Calculated properties

Calculations on In₆SSe₂Te₃ (P1, triclinic) with r2SCAN+D3(BJ) yield a ρ of 5.883 g/cc, a ⟨dNN⟩ of 2.698 Å, a cell parameter a of 6.590 Å, a length of lattice vector b of 6.715 Å, a c-axis length of 8.648 Å and a mean nearest-neighbour (NN) distance of selenium for a coordination number of 3 of 2.706 Å.
With DFT-LDA, we obtain for As₂Pd₂Sr (I4/mmm, tetragonal) a density of states within about 0.2 eV of the Fermi energy of 0.396 states/eV per atom.
With TASK, we obtain for As₂BaLiSc (I4̄m2, tetragonal) an electron effective mass m* of 0.54 m_0.
With r2SCAN meta-GGA, we obtain for In₂O₆TiZn (R3, rhombohedral) (-3% uniaxial strain along [0001]) a static εr of 19.
With DFT (PBEsol), we obtain for Tl2MgF4 (I4/mmm) (remark: without LO-TO splitting) a maximum zone-center phonon frequency (no LO-TO splitting) of 455 1/cm.
With HSE06 hybrid DFT, we obtain for TiNbO4 (I-4m2) (-1% uniaxial strain along [001]) a mean atomic volume of 12 A^3/atom.
With MACE-MPA-0 (machine-learned potential), we obtain for CNTi₃W (Imm2, orthorhombic) a mean atomic volume of 13 A^3/atom.
Calculations on MnRh₂Sn (I4/mmm, tetragonal) with PBEsol+SOC yield a net magnetization of 0.0 μB/atom. Measurements on MnRh2Sn (L2_1, Fm-3m) find a saturation moment per atom of 0.775 μB.
With r2SCAN meta-GGA, we obtain for N₂O₈SnSr (C2/m, monoclinic) (remark: doubtful) a hole conductivity effective mass (directional harmonic mean) of 2.142 m_0.
With r2SCAN+SOC, we obtain for K₂PtS₂ (Immm, orthorhombic) an E_form of -1.1 eV per atom.
With DFT-LDA, we obtain for AgGeZn (F4̄3m, cubic) a computed bandgap of 0.0 eV.
Calculations on Pb₃S₄Sn (Amm2, orthorhombic) (+0.8% biaxial strain in the (001) plane) with rVV10 yield a lowest ω_opt(Γ) (< 0 if imaginary) of -53.46 1/cm.
With r2SCAN+D3(BJ), we obtain for C₂HgN₂S₂ (C2/m, monoclinic) (at 1.5 GPa) a computed bandgap of 2.6 eV.
With r2SCAN meta-GGA, we obtain for BaCa₂NbO₉SrTa (P3m1, trigonal) an electron effective mass m* of 0.80 m_0.
Calculations on C38-type AlGeMn (at 10 GPa) with PET-OMat-S (machine-learned potential) (remark: without LO-TO splitting) yield a maximum zone-center phonon frequency (no LO-TO splitting) of 371 1/cm.
Calculations on ordered WTaS₃.₅Se₀.₅ (P3m1, trigonal) with r2SCAN+D3(BJ) yield a lowest ω_opt(Γ) (< 0 if imaginary) of 15.11 1/cm.
Calculations on Al₃AsP₂ (C2/m, monoclinic) with DFT (PBEsol) yield a mean atomic volume of 22 A^3/atom.
Calculations on Ca3SnF2 (Cmcm) with DFT (PBEsol) yield a lowest ω_opt(Γ) (< 0 if imaginary) of 47.52 1/cm.
Calculations on HfSi₆V₂ (C222, orthorhombic) with r2SCAN+SOC yield a mean atomic volume of 14 A^3/atom.
Calculations on AsIn₆P₂Sb₃ (P3m1, trigonal) with DFT-LDA yield a computed bandgap of 0.0 eV.
Calculations on Fe₂GeZn₂ (P3̄m1, trigonal) with r2SCAN meta-GGA yield a mean atomic volume of 15 A^3/atom.
With HSE06+D3, we obtain for CClF3 (Cmc21) (at 4 GPa) a computed Eg^dir of 8.811 eV.
Calculations on I₄MgNb (R3̄m, rhombohedral) with SCAN+rVV10 (remark: doubtful: it includes the strain energy of another functional's geometry) yield an E_form of -0.9 eV per atom.
With r2SCAN meta-GGA, we obtain for PtSnTi (F4̄3m, cubic) (on the lattice of TiPtGe) a ⟨dNN⟩ of 2.576 Å and an avg. NN distance at the Sn site (4 neighbors) of 2.576 Å.
With r2SCAN+rVV10+SOC, we obtain for CrGa2S4 (P-3m1) a net magnetization of 0.6 μB/atom.
With M06-SX, we obtain for Se₂Te₂VZr (P2/m, monoclinic) (on the lattice of ZrHfSe2Te2) a maximum spin magnetic moment on a single atom of 2.050 Bohr magnetons.
Calculations on ZrNbSn (I4/mmm) (+1% biaxial strain in the (110) plane) with MS0 yield a mean atomic volume of 21 A^3/atom.
Calculations on CHfNZr (Pmm2, orthorhombic) with DFT (PBEsol) yield an E_form of -1.3 eV per atom.
With HSE06+D3, we obtain for HfPtS₄ (P3̄m1, trigonal) (+2% biaxial strain in the (0001) plane) (remark: without LO-TO splitting) a maximum zone-center phonon frequency (no LO-TO splitting) of 346 1/cm.
With GFN1-xTB (tight binding), we obtain for ordered In₀.₅Ga₀.₂₅Al₀.₂₅P (Pm, monoclinic) (-1% uniaxial strain along [010]) (remark: without LO-TO splitting) a maximum zone-center phonon frequency (no LO-TO splitting) of 381 1/cm.
With DFT-LDA, we obtain for AuF₆Fe (R3̄, rhombohedral) a maximum spin magnetic moment on a single atom of 3.564 Bohr magnetons.
With MACE-MPA-0 (machine-learned potential), we obtain for Al₂AsInP₂ (I4̄m2, tetragonal) (-3% biaxial strain in the (110) plane) an E_strained − E_unstrained of 13.07 meV per atom and a mean biaxial stress (tension positive) of -3.019 GPa.